Simulation summary

We ran r²SCAN+rVV10 on the reaction Si-CH3 + H2S → Si-SH + CH4 of one molecule with one Si-CH3 bond in Si30C10O55H30 supercell representing OSG (SiCOH) with 1 terminal methyl per 3 Si (one representative site, d(Si–C) = 1.84 Å, attacked Si bound to 3 O + 1 C, leaving C to 3 H + 1 Si, ∠Si–C–X = 107°, 113°, 114°) (remark: this method missed its lab check on reaction energies; the glass is a bond-switching model) and found that its ΔrG at 25 °C and gas partial pressures of 1 bar each, with the by-product released as a gas is -0.50 eV, its ΔrG at 400 °C and gas partial pressures of 1 bar each, with the by-product released as a gas is -0.44 eV and its ΔrG at 900 °C and gas partial pressures of 1 bar each, with the by-product released as a gas is -0.36 eV.